DFT results

Crystal & Symmetry & Case & Theory & E_vac − E_VBM [eV] \\
\hline
ilmenite-type MgSnO3 & R-3 & (0001) surface, 9.4 Å film & PBEsol & 6.2 \\
trigonal InAlAsSb & P3m1 & (11-20) surface, film 10.8 angstroms in thickness & HSEsol & 5.4 \\
InGa2P2As & Imm2 & (010) surface, 6.0 Å film & PW91 & 4.9 \\
trigonal Cd₅MgS₅Se & P31m & (10-10) surface, film 6.2 angstroms in thickness & PBEsol & 6.1 \\
monoclinic Si₅C₂Ge₃ & Cm & (010) surface, film 3.5 angstroms in thickness & PBEsol & 5.0 \\
orthorhombic Na₂MnCl₄ & Pbam & (010) surface, film 6.0 angstroms in thickness & PBE & 5.4 \\
tetragonal Ti₂CO₂ & I-4m2 & 2D sheet, 1L & PBE+D3(BJ) & 6.8 \\
rhombohedral GaAl₃Sb₄ & R3m & (11-20) surface, film 8.8 angstroms in thickness & PBE & 4.8 \\